Calculated properties

Calculations on tetragonal AgH₄WNS₄ in I4̄ with r2SCAN+D3(BJ) (remark: without LO-TO splitting) yield a highest zone-center phonon frequency of 3376 cm-1.

With r2SCAN, we obtain for monoclinic TiHgCu₂SSe₃ in Cm (remark: without LO-TO splitting) a highest zone-center phonon frequency of 392 cm-1.

Calculations on hexagonal YCsTe₂ in P6₃/mmc with r2SCAN (remark: without LO-TO splitting) yield a highest zone-center phonon frequency of 189 cm-1.

With r2SCAN, we obtain for orthorhombic Al₃Ga₅Sb₄As₄ in Amm2 (-3% uniaxial strain along [100]) (remark: without LO-TO splitting) a highest zone-center phonon frequency of 357 cm-1.